We ran HSE06 on r2SCAN geometries on an O atom (bonded to 2 In and 1 Ga; 2.33 Å from the defect) at an O vacancy (charge +2; the missing O was bonded to 3 In and 1 Ga; nearest metals In at 2.2 Å, Ga at 2.3 Å, In at 2.3 Å, In at 2.8 Å and Ga at 3.1 Å) in amorphous In-Ga oxide (In:Ga = 3:1) (remark: such values missed their lab check; a learned potential made the glass) and found that its ¹⁷O QCC (C_Q) is 5.59 MHz. We ran DD-RSH-CAM on B on Al's site in α-AlF3 (R-3c) (remark: the host's gap may be too wide) and found that its (2+/+) defect level above the top of the valence band is 4.46 eV, its (2+/+) defect level below the bottom of the conduction band is 11.06 eV, its (+/0) defect level above the top of the valence band is 5.19 eV, its (+/0) defect level below the bottom of the conduction band is 10.33 eV, its (0/-) defect level above the top of the valence band is 13.30 eV and its (0/-) defect level below the bottom of the conduction band is 2.21 eV. We ran B2GP-PLYP-D3(BJ)//ωB97X-D3(BJ) on the Cl⁺ + Au + 2e⁻ channel in the electron ionization of gas-phase AuCl (remark: not checked against measurements) and found that its 0 K thermochemical threshold energy is 15.72 eV. We ran DFT-r2SCAN on an O atom (bonded to 2 In, 1 Ga and 1 Zn; 2.40 Å from the defect) at an O vacancy holding one H (charge +1; as H on metal; the missing O was bonded to 2 In, 1 Ga and 1 Zn; nearest metals Ga at 1.8 Å, Zn at 2.0 Å, In at 2.5 Å, In at 3.1 Å and In at 3.7 Å) in underdense amorphous InGaZnO4 of density 5.24 g/cm³ (remark: not checked against measurements; a learned potential made the glass; without the cell's charged background, about 0.2 eV higher per unit of positive charge; with the core hole its sign may differ) and found that its O 1s binding energy shift without final-state effects, relative to the O average in the defect-free film is 0.73 eV and its initial-state O 1s core-level binding energy shift relative to the same atom in the defect-free structure is 0.47 eV. When the gas-phase reaction MnH(CO)5 → MnH(CO)4 + CO is calculated with a collision-limit estimate on CCSD(T)//PBE0-D3(BJ) (remark: not checked against measurements; a large T1 diagnostic), the log10(k∞,max/s⁻¹) at 200 °C is -1.9, the log10(k∞,max/s⁻¹) at 300 °C is 1.7 and the log10(k∞,max/s⁻¹) at 400 °C is 4.2. We ran PBEsol (partly with r2SCAN force constants) + T-matrix and Boltzmann transport on nitrogen vacancies in wurtzite AlN (defects of charge +3 at 1×10²⁰ cm⁻³, no scattering by free electrons or holes, mean over crystal directions) (remark: the same calculation in r2SCAN missed its lab check on dopants that give free carriers; the defect's scattering is probably a little low; a lower structure may have been missed; this charge state may not be the stable one) and found that its lattice thermal conductivity at 300 K with a boundary scattering length of 20 nm is 24.2 W/mK, its lattice thermal conductivity at 300 K with a boundary scattering length of 100 nm is 46.1 W/mK and its lattice thermal conductivity at 300 K with a boundary scattering length of 1000 nm is 76.9 W/mK. When the manganese–germanium neutral-atom pair in isolation (zero of energy at infinitely separated atoms, lowest electronic state obtained) is calculated with scalar-relativistic PBE0 (remark: not checked against measurements), the V(r = 0.6 Å) is 694.1 eV, the V(r = 0.7 Å) is 414.2 eV, the V(r = 0.8 Å) is 256.6 eV, the V(r = 0.9 Å) is 159.5 eV, the V(r = 1 Å) is 99.68 eV and the V(r = 1.1 Å) is 63.37 eV. When adsorbed SiH2CH3 on Co/Si-terminated CoSi2(110) is calculated with optB88-vdW//rev-vdW-DF2 (remark: the same calculation in rev-vdW-DF2 missed its lab check), the formation energy (gas-phase references: CH4, SiH4, H2) is -0.82 eV. When the nearest metal to an H on metal at an O vacancy holding one H (charge +1) in amorphous multicomponent oxide with In, Ga and Zn cations in a mole ratio of 1:1:4 is calculated with LAK ΔSCF on r2SCAN geometries (remark: not checked against measurements; a learned potential made the glass; without the cell's charged background, about 0.2 eV higher per unit of positive charge; some sites include a lasting rearrangement of the glass), the average Ga 2p chemical shift at 5 gallium sites from the mean gallium binding energy in the defect-free film is 0.31 eV, the minimum Ga 2p core-level shift (CLS) across 5 Ga sites, referenced to the mean Ga binding energy in the defect-free film is 0.05 eV, the Ga 2p core-level shift (CLS) from the mean Ga 2p BE of the defect-free film, maximum across the 5 sites that are Ga is 0.59 eV, the average Zn 2p chemical shift at 6 zinc sites from the mean zinc binding energy in the defect-free film is 0.33 eV, the minimum Zn 2p core-level shift (CLS) across 6 Zn sites, referenced to the mean Zn binding energy in the defect-free film is 0.09 eV and the Zn 2p core-level shift (CLS) from the mean Zn 2p BE of the defect-free film, maximum across the 6 sites that are Zn is 0.62 eV. We ran PBEsol ΔSCF on r2SCAN+rVV10 geometries on a Si atom (in a molecule with no bond to the surface; bonded to 3 C and Cl) of intact adsorbed SiMe3Cl on a-Al2O3 functionalized with OH at 7.2 groups/nm² (adsorbate coverage of 0.90 per nm²) (remark: its lab check passed, but had no case like this; one small patch, and a learned potential made the glass; the surface is metastable, as it has a lower form; at best metastable, as a reacted form is lower) and found that its Si 2p3/2 core ionization energy (relative to the vacuum level of the surface with no adsorbate, calibrated using one experimental peak) is 106.03 eV. We ran r2SCAN on r2SCAN+rVV10 geometries on a C atom (bonded to 3 H and O) of intact adsorbed MeOH on pristine TiN(100) (adsorbate coverage of 0.86 per nm²) and found that its ground-state Bader charge of C is 0.48 e, its Bader charge of C with the core hole (hole charge included) is -0.72 e and its Bader electrons gained by the adsorbate upon core-hole creation (overestimates the charge transfer) is 0.67. When an anatase TiO2 supercell of 8 formula units with 1 Sc and 1 P substituting for Ti (lowest-energy ordering found, mechanically free, monoclinic Cm, ideal anatase axes chosen so that a ≤ b) is calculated with DFT-PBEsol (remark: not checked against measurements), the length of lattice vector a is 3.622 Å, the unit cell parameter b is 3.761 Å, the c-axis lattice constant is 9.958 Å and the cell volume per formula unit is 33.91 Å³. When the reaction CuCl* + BH2* → Cu* + BH2Cl* on Cu(111) is calculated with rev-vdW-DF2 (remark: this method missed its lab check; the saddle is only one stage's, and another may be higher; DFT didn't follow the whole path), the E_act vs. separately adsorbed reactants is 0.11 eV. We ran DFT-r2SCAN on the (213) twin boundary in θ-CuAl2 (remark: not checked against measurements; may depend on the cell's size) and found that its work of separation is 2.24 J/m2. When gaseous C2F5CN (name: pentafluoropropionitrile) is calculated with ωB97M-V//ωB97X-D3(BJ), the C(2p) character of the hole left by vertical ionisation is 36 %, the N(2p) character of the hole left by vertical ionisation is 33 %, the F(2p) character of the hole left by vertical ionisation is 25 % and the rms radius of the orbital vacated by ionization without geometry relaxation is 1.9 Å. We ran ωB97M-V/SMD//B3LYP-D4 on TS2 for Si–N bond cleavage in Si(NH2)(OH)2–NHSiH3 (silicon nitride cluster model) by OH⁻ in water (3 further explicit waters, etchant at 1 mol/L, associative path; at this point: H transfer) and found that its Wiberg bond order (WBO) of the silicon–nitrogen bond to the leaving group is 0.75, its net atomic charge of the silicon centre from intrinsic atomic orbitals is 1.80 e and its partial charge on the leaving nitrogen from intrinsic atomic orbital analysis is -1.18 e. We ran HSE06 on r2SCAN geometries on an In atom (neighbours O at 2.03, 2.07, 2.17, 2.23 and 2.25 Å; nearest metal In at 3.01 Å; 2.63 Å from the defect) at an O vacancy (charge +1; the missing O was bonded to 4 In; nearest metals In at 2.0 Å, In at 2.4 Å, In at 2.6 Å, In at 2.6 Å and Zn at 3.3 Å) in amorphous multicomponent oxide with In, Ga and Zn cations in a mole ratio of 5:1:3 (remark: a learned potential made the glass; it may ionize in a larger cell) and found that its s-like net spin within the atom's PAW radius is 0.004 electrons, its atomic p spin population (PAW sphere) is 0.005 electrons and its d-projected spin population within the atomic PAW sphere is 0.005 electrons. We ran RPBE ΔSCF on r2SCAN+rVV10 geometries on a C atom (bonded to 3 H and C; one of 6 alike) of gaseous triisopropoxooxovanadium (VO(OiPr)3) (free molecule) (remark: its lab check passed, but lacked some of these elements) and found that its binding energy E_b of the carbon 1s level with respect to the vacuum level on a scale anchored to one measured peak is 290.25 eV and its C 1s CLS relative to C coordinated to 4 H in an isolated CH4 molecule is -0.59 eV. We ran LAK on r2SCAN geometries on an O atom (bonded to 2 In and 2 Zn; 3.87 Å from the defect) at an O vacancy holding two H (charge 0; as two H on metals; the missing O was bonded to 1 In and 3 Zn; nearest metals Zn at 1.9 Å, Zn at 2.1 Å, Zn at 2.2 Å, In at 2.3 Å and Zn at 3.0 Å) in In-Zn-O in the amorphous phase (In:Zn at. ratio 1:3) (remark: such values missed their lab check; a learned potential made the glass) and found that its ¹⁷O QCC (C_Q) is 3.26 MHz. When C–O bond scission in CO* to give C* and O* on Mo(110) at a precoverage of 8.9 C/nm² (surface cell area 1.12 nm²) is calculated with RPBE//rev-vdW-DF2 (remark: not checked against measurements; the surface itself rearranges; the layer rearranges into a higher form than its reference, and a lower one may exist; the layer has a lower arrangement that the search missed; may include a further rebuilding of the surface), the reaction energy relative to isolated adsorbed species, without coadsorbate interactions is -1.47 eV. When an O atom (bonded to 3 Ga; 3.62 Å from the defect) at an O vacancy (charge 0; the missing O was bonded to 3 Ga; nearest metals Ga at 1.6 Å, Ga at 1.6 Å, Ga at 3.0 Å, Ga at 3.1 Å and Ga at 3.8 Å) in am-Ga2O3 is calculated with HSE06 on r2SCAN geometries (remark: such values missed their lab check; a learned potential made the glass), the ¹⁷O QCC (C_Q) is 4.07 MHz. We ran rev-vdW-DF2//r2SCAN+rVV10 on SiI4 on the (0001) face of low-quartz SiO2 bearing 9.7 geminal silanol groups per nm² (associative (non-dissociative) adsorption at 0.70 nm⁻²) (remark: the same calculation in r2SCAN+rVV10 missed its lab check) and found that its E_ads (negative for stable adsorption) is -0.45 eV. We ran HISS on the N_O defect in a-In-Zn-O (In/Zn = 1/2) (at an O site with original Zn–O bonds of 1.95 and 2.03 Å and In–O bonds of 2.12 and 2.51 Å, E_F at the CBM, referenced to ½N2 and ½O2) (remark: a learned potential made the glass; not checked against measurements, and a related check on crystals missed; a single hole may be bound too weakly; one site in one model) and found that its ΔE_f (charge 0) is 4.73 eV. We ran r2SCAN+rVV10 on antipolar orthorhombic Pbca HfO2 with cation fractions of 12.5% gadolinium and 12.5% tantalum (fully relaxed, single Hf24Gd4Ta4O64 SQS) (remark: not checked against measurements) and found that its relative energy with respect to the ferroelectric Pca2_1 phase is -14.8 meV per formula unit. We ran r2SCAN + a Boltzmann size-effect model on half-Heusler MgPdSb ((110) single crystal, transport along [1-10], fully diffuse surface scattering (p = 0)) (remark: not checked against measurements; its bulk resistivity comes from a calculation that missed its lab check) and found that its ρ_film (5 nm, 295 K) is 18.7 uOhm cm, its ρ_film (10 nm, 295 K) is 14.8 uOhm cm and its ρ_film (20 nm, 295 K) is 12.6 uOhm cm. When the electron-induced loss of a singly charged iodine cation from gas-phase GeFI3 leaving neutral GeFI2 and 2 free electrons is calculated with r2SCAN-D4//ωB97X-D3(BJ) (remark: not checked against measurements), the 0 K thermochemical threshold energy is 12.70 eV. When tetragonal P42/nmc Hf0.5Zr0.5O2 with Ce substituting 37.5% of the cations (fully relaxed, single Ce12Hf10Zr10O64 SQS) is calculated with DFT-HSE06 (remark: not checked against measurements; the tetragonal cell is distorted, and is tetragonal only on average), the calculated energy gap (counting any defect levels) is 3.88 eV. We ran ωB97M-V without VV10//ωB97X-D3(BJ) on gaseous NbCl3 (name: niobium trichloride) (remark: not checked against measurements) and found that its mean static electronic polarisability is 13.2 Å³. We ran HSE06 (partly with r2SCAN force constants) + T-matrix and Boltzmann transport on an interstitial Fe atom (Fe_i) in cubic C (Fd-3m) (1 × 10²⁰ cm⁻³ defects in the +1 charge state, 1 unpaired electron each, excluding scattering by free carriers) (remark: the same calculation in r2SCAN missed its lab check on dopants that give free carriers; leaves out scattering by the defect's spin or reorientation; from a small supercell, whose images affect the defect strongly) and found that its average rate of phonon scattering by defects at 4 THz is 10 ns⁻¹, its average rate of phonon scattering by defects at 6 THz is 410 ns⁻¹, its average rate of phonon scattering by defects at 8 THz is 340 ns⁻¹, its average rate of phonon scattering by defects at 12 THz is 170 ns⁻¹, its average rate of phonon scattering by defects at 16 THz is 230 ns⁻¹ and its average rate of phonon scattering by defects at 24 THz is 200 ns⁻¹. We ran DD-PBE0 on HSE06 geometries on the complex formed by an interstitial F atom and a vacancy (F_i–V_Si) in diamond cubic Si (charge 0, spin 1/2, about Cs symmetry, nucleus: Si with 4 Si at 2.34 to 2.37 Å, 6.06 Å from the atom with the most spin, mean of 2 alike) and found that its spin density integrated over the atom's Voronoi cell is 0.017 electrons. We ran DFT-PBEsol on w-GaN:Sc with Sc at 29.2% of cation sites (fully relaxed, single Ga34Sc14N48 SQS) and found that its unit-cell dimension a is 3.283 Å and its c-axis lattice parameter is 5.198 Å. When the reaction Hf(NEtMe)4 → C12H31HfN4* + H* (by C-H scission; Hf(NEtMe)4 = tetrakis(ethylmethylamido)hafnium) at a full inhibitor layer of trimethoxy(propyl)silane (bound by Si(nPr)(OMe)3 → SiC5H13O2* + CH2O* + ½ H2; 2.0 per nm²) on pristine W(110) (1.48 nm² supercell) is calculated with optB88-vdW//r2SCAN+rVV10 (remark: not checked against measurements; an unconfirmed saddle; the inhibitors move aside, over an unknown barrier), the transition-state level, with the zero of energy at the separated reactants is 0.28 eV, the reaction barrier from the adsorbed state is 1.54 eV and the shift of the transition-state energy by the inhibitor, inhibited less uninhibited surface, each at its best site is 3.00 eV.